Calculated properties

Ag2ZnSnSTe3 in Cm, monoclinic; PET-MAD-S 1.6+D3(BJ) (machine-learned potential); formation energy: -0.3 eV per atom